Crystal & Case & Method & Remark & Infrared intensity lost (per cell, as that of one line of the same height) [km/mol] \\
\hline
hydroxylated α-cristobalite SiO2(101) (single silanols, 4.9 OH/nm²) & loss peak (mostly the O-H stretch of OH bonded to Hf and Si) in the infrared difference spectrum (after less before, reacting groups only, field normal to the surface, 20 cm-1 line width) of the step Hf-O-H* + SiCl4 → Hf-O-SiCl3* + HCl (earlier: HfCl4 binds at O-H and loses Cl as HCl, then H2O replaces the grafted group's Cl with OH, releasing HCl (three times)), cell area 1.6 nm² & r2SCAN+rVV10 & not checked against measurements; the product may have lower forms & 10 \\